Computed values

## α-cristobalite SiO2(101) with 4.9 single silanols per nm², band of the antisymmetric C-H stretch of CH2 bonded to C and Ru (2 modes per cell) at the reacting site after the step O-H* + Ru(EtCp)(dmpd) → O-Ru(dmpd)* + EtCpH (dmpd = 2,4-dimethylpentadienyl), 1.6 nm² cell
r2SCAN+rVV10 results
remark: not checked against measurements; the product may have lower forms
IR intensity per cell from the dynamic dipole normal to the surface: 3.2 km/mol

## clean Si(001)-(2×1) surface, band of the antisymmetric deformation of CH3 bonded to Si (2 modes per cell) at the reacting site after the step SiH3CH3(g) → SiH2CH3* + H* (at neighbouring atoms of two dimers in one row (bare Si and bare Ge)), supercell cross-section 2.4 nm²
DFT (PBEsol) results
remark: not checked against measurements; the product may have lower forms
IR intensity per cell from the dynamic dipole normal to the surface: 0.1 km/mol